Computed values

hexagonal Sc2TaNbN4 (P-6m2), P-6m2 ordering, 20% unlike pairs; PET-OMAD-S (machine-learned potential); bulk modulus B_0: 251 GPa